Calculated properties

When a (110)-oriented surface of cubic InNiBi (F-43m) (9.0 Å slab) is calculated with DFT-r2SCAN, the electronic density of states near the Fermi level (within about 0.2 eV) is 0.368 states/eV per atom.
We ran DFT-HSE06 on cubic BaMnIn3 (Pm-3m) and found that its calculated E_gap is 0.00 eV.
We ran DFT-r2SCAN on Rb incorporated on the Sr sublattice in monoclinic Sr2PrSbO6 (P21/c) (x_Rb = 25%) and found that its total spin magnetic moment of the cell is 3 μB and its largest on-site spin moment is 1.485 μB.
We ran DFT (LDA) on a neutral vacancy on the Te sublattice in orthorhombic Cd4SSeTe2 (Pmm2) (cell size N_atoms = 32) and found that its calculated largest gap near E_F is 0.979 eV and its calculated electronic gap between occupied and empty levels is 0.979 eV.
When the (311) surface of TaW (Fd-3m) (7.7 Å film) is calculated with EAM (force field), the E_surf is 2.80 J/m2.
When the (11-20) surface of ScSnO2 (R-3m) (6.4 Å film) is calculated with DFT-r2SCAN, the VBM depth below vacuum is 3.84 eV.
We ran SCAN+rVV10 on Lu incorporated on the Ta sublattice in monoclinic InTaO4 (sublattice concentration 1/4) (remark: doubtful: it includes the strain energy of another functional's geometry) and found that its energy of substitution is 4.08 eV.
When Rb2KNbO4 (I-42m) is calculated with DFT-HSE06, the calculated largest gap near E_F is 4.696 eV and the calculated electronic gap between occupied and empty levels is 4.696 eV.
When tetragonal La2Ga2Sn (P4/mbm) is calculated with DFT-r2SCAN, the electronic density of states near the Fermi level (within about 0.4 eV) is 0.527 states/eV per atom.
We ran r2SCAN+SOC on a (100)-oriented surface of tetragonal SrPdAuSn2 (P4/nmm) (7.0 Å slab) and found that its electronic density of states near the Fermi level (within about 0.2 eV) is 0.442 states/eV per atom.
We ran DFT (LDA) on a neutral vacancy on the I sublattice in monoclinic Sr2PtI (P21/m) (32-atom cell, chemical potentials of the pure elements) (remark: doubtful: it includes the strain energy of another functional's geometry) and found that its defect formation enthalpy ΔH_f is 4.39 eV.
When Mn incorporated on the Si sublattice in orthorhombic Ru2Si (Pnma) (sublattice concentration 1/8) is calculated with DFT-r2SCAN, the energy of substitution is 1.68 eV.